Calculated properties

formula	space group	case	functional	remark	result
amorphous SiO2 with an OH coverage of 4.1 nm⁻²	-	etch step (*O)3Si(OH) + HF(g) → (*O)2SiF(OH) + *OH (HF breaking the Si-O back bond, with a neighbouring group of the surface as the proton's relay), reactant-state bonds at one Si centre: r(Si–O) = 1.59/1.61/1.64/1.65 Å, cell area = 1.45 nm²	ωB97M-V//r²SCAN+rVV10 with a CCSD(T) cluster correction	r2SCAN+rVV10 missed its lab check on barriers; one patch of a glass that a learned potential made; one site of one small amorphous model; the surface is metastable, as it has a lower form	activation barrier (from the adsorbed state) 1.12 eV; transition-state energy (relative to the separated reactants) 0.44 eV; reverse barrier 1.69 eV
monoclinic HfO2	P21/c	C on O's site next to Y on Hf's site, charge +3, at a 3-fold site of O, C1 symmetry, local vibrational mode: the 2nd highest of 2	RPBE at r²SCAN's lattice	its lab check passed, but had no case like this	harmonic wavenumber 1251 cm-1